First-principles data

Formula, Symmetry, System, Method, Theoretical minimum direct band gap [eV]
LiBaGaP2, I-4m2, -, HSE06@PBE, 1.141
B2NP, R3m, "(11-20) surface, 7.2 Å film", hybrid DFT (HSE06), 1.768